Calculated properties

La$_{4}$GeP$_{2}$ (space group Cmcm, No. 63) / r²SCAN+rVV10 / formation energy: -1.34 eV atom⁻¹
Rb$_{2}$CuCl$_{3}$F (space group Amm2, No. 38) / r²SCAN+U+rVV10 / formation energy: -1.83 eV atom⁻¹
potassium nickel scandium fluoride KNiScF$_{6}$ (space group Imma, No. 74) / r²SCAN+U / formation energy: -3.33 eV atom⁻¹
C$_{15}$H$_{9}$BrClF$_{4}$IO$_{3}$ (space group P$\bar{1}$, No. 2) / r²SCAN+rVV10 / formation energy: -0.40 eV atom⁻¹
Ni3Si2 (space group Cmcm) / r²SCAN / formation energy: -0.50 eV atom⁻¹ [observed: Ni3Si2 (orthorhombic, Cmc21): formation enthalpy -224 kJ/mol (298 K)]
Y$_{2}$Ru intermetallic (space group P$\bar{6}$2m, No. 189) / r²SCAN / formation energy: -0.27 eV atom⁻¹
lithium manganese iron oxide Li$_{8}$Mn$_{2}$Fe$_{2}$O$_{11}$ (space group P1, No. 1) / r²SCAN+U / formation energy: -2.03 eV atom⁻¹
ScHf2Rh (space group Immm) / r²SCAN / formation energy: -0.47 eV atom⁻¹
InPS$_{4}$ (space group P2$_{1}$/c, No. 14) / r²SCAN+rVV10 / formation energy: -0.47 eV atom⁻¹
Ca4Ag2N (space group I41/amd) / r²SCAN / formation energy: -0.51 eV atom⁻¹
AcCCl (space group C2/m, No. 12) / r²SCAN+rVV10 / formation energy: -1.48 eV atom⁻¹
VMnAl intermetallic (space group P3m1, No. 156) / r²SCAN / formation energy: -0.32 eV atom⁻¹
barium scandium fluoride Ba$_{2}$ScF$_{8}$ (space group C2/m, No. 12) / r²SCAN / formation energy: -3.77 eV atom⁻¹
potassium copper cobalt fluoride K$_{3}$Cu$_{2}$CoF$_{9}$ (space group P4/mmm, No. 123) / r²SCAN+U / formation energy: -2.49 eV atom⁻¹
Ni$_{3}$IrGa$_{4}$ intermetallic (space group I4/mmm, No. 139) / r²SCAN / formation energy: -0.36 eV atom⁻¹
Ag$_{5}$Zn$_{5}$Ga$_{2}$ intermetallic (space group C2/m, No. 12) / r²SCAN / formation energy: 0.01 eV atom⁻¹
Sr2Ag3ZnGa4 (space group P-4m2) / r²SCAN / formation energy: -0.33 eV atom⁻¹
SrMg$_{3}$In$_{4}$ intermetallic (space group P4/mmm, No. 123) / r²SCAN / formation energy: -0.24 eV atom⁻¹
La3Pt2AuIn3 (space group P-62m) / r²SCAN / formation energy: -1.03 eV atom⁻¹
Na3Ni2PdO6 (space group C2/m) / r²SCAN+U / formation energy: -1.33 eV atom⁻¹
sodium indium chloride Na$_{5}$InCl$_{6}$ (space group C2/m, No. 12) / r²SCAN+rVV10 / formation energy: -1.92 eV atom⁻¹
KFeIO$_{6}$ (space group P312, No. 149) / r²SCAN / formation energy: -1.01 eV atom⁻¹
Mn$_{2}$TiGa intermetallic (space group P4/mmm, No. 123) / r²SCAN / formation energy: -0.28 eV atom⁻¹
Sr2ZnIn2 (space group C2/m) / r²SCAN / formation energy: -0.47 eV atom⁻¹
LaMgZn intermetallic (space group P$\bar{6}$2m, No. 189) / r²SCAN / formation energy: -0.28 eV atom⁻¹
ZnGa$_{4}$Al$_{2}$ intermetallic (space group P2$_{1}$/m, No. 11) / r²SCAN / formation energy: 0.12 eV atom⁻¹
platinum titanium sulfide PtTiS$_{4}$ (space group C2/m, No. 12) / r²SCAN+rVV10 / formation energy: -0.90 eV atom⁻¹
Hf$_{4}$VRu$_{5}$ intermetallic (space group P4/mmm, No. 123) / r²SCAN / formation energy: -0.71 eV atom⁻¹
La3AgAl3Si2 (space group P-62m) / r²SCAN / formation energy: -0.56 eV atom⁻¹
ScMg$_{2}$Hf intermetallic (space group P4mm, No. 99) / r²SCAN / formation energy: -0.03 eV atom⁻¹
ScZn$_{17}$Al intermetallic (space group R3m, No. 160) / r²SCAN / formation energy: -0.07 eV atom⁻¹
Mg$_{2}$ZrNi$_{9}$ intermetallic (space group R$\bar{3}$m, No. 166) / r²SCAN / formation energy: -0.23 eV atom⁻¹